First-principles data

Crystal  Symmetry  Method  Remark  Result
RuSi  Pnma  r2SCAN  metallic, and in good metals electrons carry most of the heat  carrier thermal conductivity at 300 K according to the Wiedemann–Franz law 20 W m⁻¹ K⁻¹; Pugh's ratio B/G 2.07; v_l 7.00 km s⁻¹; transverse elastic wave velocity v_t 3.79 km s⁻¹; Debye sound velocity v_D 4.23 km s⁻¹; Debye temperature 530 K; minimum lattice thermal conductivity κ_min 1.4 W m⁻¹ K⁻¹
Mn2 Sc1 Si2  I4/mmm, no. 139  r2SCAN  metallic, and in good metals electrons carry most of the heat  electronic contribution to the thermal conductivity (WF law, PBEsol, 300 K) 24 W m⁻¹ K⁻¹; Pugh's ratio B/G 1.70; v_l 7.13 km s⁻¹; transverse elastic wave velocity v_t 4.09 km s⁻¹; Debye sound velocity v_D 4.55 km s⁻¹; Debye temperature 553 K; minimum lattice thermal conductivity κ_min 1.4 W m⁻¹ K⁻¹
S6 Sn1 Ta3  P63/mcm, no. 193  r2SCAN  metallic, and in good metals electrons carry most of the heat  carrier thermal conductivity at 300 K according to the Wiedemann–Franz law 10 W m⁻¹ K⁻¹; Pugh's ratio B/G 1.49; v_l 4.44 km s⁻¹; transverse elastic wave velocity v_t 2.64 km s⁻¹; Debye sound velocity v_D 2.93 km s⁻¹; Debye temperature 315 K; minimum lattice thermal conductivity κ_min 0.71 W m⁻¹ K⁻¹
Ga2 Hf6 Ni1  P-62m, no. 189  r2SCAN  metallic, and in good metals electrons carry most of the heat  electronic contribution to the thermal conductivity (WF law, PBEsol with SOC, 300 K) 8.5 W m⁻¹ K⁻¹; Pugh's ratio B/G 1.77; v_l 4.30 km s⁻¹; transverse elastic wave velocity v_t 2.44 km s⁻¹; Debye sound velocity v_D 2.71 km s⁻¹; Debye temperature 302 K; minimum lattice thermal conductivity κ_min 0.71 W m⁻¹ K⁻¹
ordered W0.5Mo0.5  Fd-3m, no. 227  r2SCAN  metallic, and in good metals electrons carry most of the heat  carrier thermal conductivity at 300 K according to the Wiedemann–Franz law 120 W m⁻¹ K⁻¹; Pugh's ratio B/G 2.09; v_l 5.75 km s⁻¹; transverse elastic wave velocity v_t 3.11 km s⁻¹; Debye sound velocity v_D 3.47 km s⁻¹; Debye temperature 411 K; minimum lattice thermal conductivity κ_min 1.1 W m⁻¹ K⁻¹
Al1 Au1 La1  Imm2, no. 44  r2SCAN  metallic, and in good metals electrons carry most of the heat  carrier thermal conductivity at 300 K according to the Wiedemann–Franz law 16 W m⁻¹ K⁻¹; Pugh's ratio B/G 2.19; v_l 3.78 km s⁻¹; transverse elastic wave velocity v_t 2.01 km s⁻¹; Debye sound velocity v_D 2.25 km s⁻¹; Debye temperature 233 K; minimum lattice thermal conductivity κ_min 0.53 W m⁻¹ K⁻¹
Ir1 S5 Y6  C2/m, no. 12  r2SCAN  metallic, and in good metals electrons carry most of the heat  carrier thermal conductivity at 300 K according to the Wiedemann–Franz law 6.3 W m⁻¹ K⁻¹; Pugh's ratio B/G 1.58; v_l 5.09 km s⁻¹; transverse elastic wave velocity v_t 2.98 km s⁻¹; Debye sound velocity v_D 3.30 km s⁻¹; Debye temperature 351 K; minimum lattice thermal conductivity κ_min 0.78 W m⁻¹ K⁻¹
Ge1 Mo3 Nb3 Sn1  R3, no. 146  r2SCAN  metallic, and in good metals electrons carry most of the heat  carrier thermal conductivity at 300 K according to the Wiedemann–Franz law 13 W m⁻¹ K⁻¹; Pugh's ratio B/G 1.95; v_l 6.12 km s⁻¹; transverse elastic wave velocity v_t 3.38 km s⁻¹; Debye sound velocity v_D 3.76 km s⁻¹; Debye temperature 438 K; minimum lattice thermal conductivity κ_min 1.1 W m⁻¹ K⁻¹
TmPtIn  P-62m  r2SCAN  metallic, and in good metals electrons carry most of the heat  carrier thermal conductivity at 300 K according to the Wiedemann–Franz law 19 W m⁻¹ K⁻¹; Pugh's ratio B/G 3.08; v_l 3.63 km s⁻¹; transverse elastic wave velocity v_t 1.73 km s⁻¹; Debye sound velocity v_D 1.94 km s⁻¹; Debye temperature 210 K; minimum lattice thermal conductivity κ_min 0.52 W m⁻¹ K⁻¹
TiV2Si2  P4/mbm  r2SCAN  metallic, and in good metals electrons carry most of the heat  carrier thermal conductivity at 300 K according to the Wiedemann–Franz law 17 W m⁻¹ K⁻¹; Pugh's ratio B/G 1.46; v_l 8.38 km s⁻¹; transverse elastic wave velocity v_t 5.02 km s⁻¹; Debye sound velocity v_D 5.55 km s⁻¹; Debye temperature 693 K; minimum lattice thermal conductivity κ_min 1.8 W m⁻¹ K⁻¹
Rh3 W1  P63/mmc, no. 194  r2SCAN  metallic, and in good metals electrons carry most of the heat  carrier thermal conductivity at 300 K according to the Wiedemann–Franz law 34 W m⁻¹ K⁻¹; Pugh's ratio B/G 2.12; v_l 5.92 km s⁻¹; transverse elastic wave velocity v_t 3.18 km s⁻¹; Debye sound velocity v_D 3.56 km s⁻¹; Debye temperature 439 K; minimum lattice thermal conductivity κ_min 1.2 W m⁻¹ K⁻¹
Ca1 Ga4 Pt3  P4/mmm, no. 123  r2SCAN  metallic, and in good metals electrons carry most of the heat  carrier thermal conductivity at 300 K according to the Wiedemann–Franz law 42 W m⁻¹ K⁻¹; Pugh's ratio B/G 6.01; v_l 3.75 km s⁻¹; transverse elastic wave velocity v_t 1.38 km s⁻¹; Debye sound velocity v_D 1.57 km s⁻¹; Debye temperature 177 K; minimum lattice thermal conductivity κ_min 0.52 W m⁻¹ K⁻¹
Tb4PtGa12  Im-3m  r2SCAN  metallic, and in good metals electrons carry most of the heat  carrier thermal conductivity at 300 K according to the Wiedemann–Franz law 27 W m⁻¹ K⁻¹; Pugh's ratio B/G 1.43; v_l 4.44 km s⁻¹; transverse elastic wave velocity v_t 2.67 km s⁻¹; Debye sound velocity v_D 2.96 km s⁻¹; Debye temperature 333 K; minimum lattice thermal conductivity κ_min 0.78 W m⁻¹ K⁻¹
ScS  P63/mmc  r2SCAN  metallic, and in good metals electrons carry most of the heat  carrier thermal conductivity at 300 K according to the Wiedemann–Franz law 16 W m⁻¹ K⁻¹; Pugh's ratio B/G 1.66; v_l 7.34 km s⁻¹; transverse elastic wave velocity v_t 4.24 km s⁻¹; Debye sound velocity v_D 4.71 km s⁻¹; Debye temperature 538 K; minimum lattice thermal conductivity κ_min 1.3 W m⁻¹ K⁻¹
Cu7 Si1  Fm-3m, no. 225  r2SCAN  metallic, and in good metals electrons carry most of the heat  carrier thermal conductivity at 300 K according to the Wiedemann–Franz law 120 W m⁻¹ K⁻¹; Pugh's ratio B/G 3.04; v_l 5.31 km s⁻¹; transverse elastic wave velocity v_t 2.54 km s⁻¹; Debye sound velocity v_D 2.86 km s⁻¹; Debye temperature 377 K; minimum lattice thermal conductivity κ_min 1.1 W m⁻¹ K⁻¹
Hf1 In1 N1 Ti1  P-3m1, no. 164  r2SCAN  metallic, and in good metals electrons carry most of the heat  carrier thermal conductivity at 300 K according to the Wiedemann–Franz law 21 W m⁻¹ K⁻¹; Pugh's ratio B/G 1.51; v_l 5.48 km s⁻¹; transverse elastic wave velocity v_t 3.25 km s⁻¹; Debye sound velocity v_D 3.60 km s⁻¹; Debye temperature 429 K; minimum lattice thermal conductivity κ_min 1.1 W m⁻¹ K⁻¹
Ni4 Sc1 Sn1  F-43m, no. 216  r2SCAN  metallic, and in good metals electrons carry most of the heat  carrier thermal conductivity at 300 K according to the Wiedemann–Franz law 14 W m⁻¹ K⁻¹; Pugh's ratio B/G 2.54; v_l 5.55 km s⁻¹; transverse elastic wave velocity v_t 2.82 km s⁻¹; Debye sound velocity v_D 3.16 km s⁻¹; Debye temperature 397 K; minimum lattice thermal conductivity κ_min 1.1 W m⁻¹ K⁻¹
As1 Ge1 La1 Ru2  I4mm, no. 107  r2SCAN  metallic, and in good metals electrons carry most of the heat  carrier thermal conductivity at 300 K according to the Wiedemann–Franz law 27 W m⁻¹ K⁻¹; Pugh's ratio B/G 1.69; v_l 5.12 km s⁻¹; transverse elastic wave velocity v_t 2.95 km s⁻¹; Debye sound velocity v_D 3.27 km s⁻¹; Debye temperature 367 K; minimum lattice thermal conductivity κ_min 0.87 W m⁻¹ K⁻¹
Au5 Cu1  P4/mmm, no. 123  r2SCAN  metallic, and in good metals electrons carry most of the heat  carrier thermal conductivity at 300 K according to the Wiedemann–Franz law 220 W m⁻¹ K⁻¹; Pugh's ratio B/G 7.92; v_l 3.21 km s⁻¹; transverse elastic wave velocity v_t 1.06 km s⁻¹; Debye sound velocity v_D 1.20 km s⁻¹; Debye temperature 141 K; minimum lattice thermal conductivity κ_min 0.46 W m⁻¹ K⁻¹
CaMgAg5  I-4m2  r2SCAN  metallic, and in good metals electrons carry most of the heat  carrier thermal conductivity at 300 K according to the Wiedemann–Franz law 100 W m⁻¹ K⁻¹; Pugh's ratio B/G 3.03; v_l 3.77 km s⁻¹; transverse elastic wave velocity v_t 1.81 km s⁻¹; Debye sound velocity v_D 2.03 km s⁻¹; Debye temperature 224 K; minimum lattice thermal conductivity κ_min 0.56 W m⁻¹ K⁻¹
Ga6 Hf1 Y1  P4/mmm, no. 123  r2SCAN  metallic, and in good metals electrons carry most of the heat  carrier thermal conductivity at 300 K according to the Wiedemann–Franz law 46 W m⁻¹ K⁻¹; Pugh's ratio B/G 2.28; v_l 4.18 km s⁻¹; transverse elastic wave velocity v_t 2.20 km s⁻¹; Debye sound velocity v_D 2.46 km s⁻¹; Debye temperature 280 K; minimum lattice thermal conductivity κ_min 0.70 W m⁻¹ K⁻¹
Au1 Mg2 Sr1  Cmcm, no. 63  r2SCAN  metallic, and in good metals electrons carry most of the heat  carrier thermal conductivity at 300 K according to the Wiedemann–Franz law 41 W m⁻¹ K⁻¹; Pugh's ratio B/G 1.86; v_l 3.53 km s⁻¹; transverse elastic wave velocity v_t 1.98 km s⁻¹; Debye sound velocity v_D 2.20 km s⁻¹; Debye temperature 221 K; minimum lattice thermal conductivity κ_min 0.47 W m⁻¹ K⁻¹
Mn1 N3 Sr3  P63/m, no. 176  r2SCAN  metallic, and in good metals electrons carry most of the heat  electronic contribution to the thermal conductivity (WF law, PBEsol, 300 K) 3.9 W m⁻¹ K⁻¹; Pugh's ratio B/G 1.72; v_l 4.96 km s⁻¹; transverse elastic wave velocity v_t 2.84 km s⁻¹; Debye sound velocity v_D 3.15 km s⁻¹; Debye temperature 352 K; minimum lattice thermal conductivity κ_min 0.83 W m⁻¹ K⁻¹
Ba1 Pd2 Zn1  R-3m, no. 166  r2SCAN  metallic, and in good metals electrons carry most of the heat  carrier thermal conductivity at 300 K according to the Wiedemann–Franz law 58 W m⁻¹ K⁻¹; Pugh's ratio B/G 2.29; v_l 3.39 km s⁻¹; transverse elastic wave velocity v_t 1.78 km s⁻¹; Debye sound velocity v_D 1.99 km s⁻¹; Debye temperature 208 K; minimum lattice thermal conductivity κ_min 0.47 W m⁻¹ K⁻¹